r2SCAN+rVV10 predicts that CeLaO2I2 [P4mm, no. 99] has a sizes of spin moments (with spin-orbit coupling, Ce) of 0.93 μB and a net spin moment (with spin-orbit coupling) of 0.99 μB per formula unit.
DFT (r2SCAN) predicts that ordered Ba0.5Sr1.5Mg [P4/mmm, no. 123] has a nearest neighbours (Sr–Mg) of 3.64 Å and a nearest neighbours (Ba–Ba) of 4.23 Å.
r2SCAN+U shifted to the HSE06 gap predicts that TlV(SO4)2 [P-3] has a refractive index at long wavelengths of 1.74, an electronic permittivity of 3.03, a refractive index at 589 nm of 1.77, a birefringence at long wavelengths of 0.001, a birefringence at 589 nm of 0.001 and a Abbe number of 38.
DFT (r2SCAN) gives Ni5Co6Fe [Immm, no. 71] a states at the Fermi level of 0.85 per eV per atom.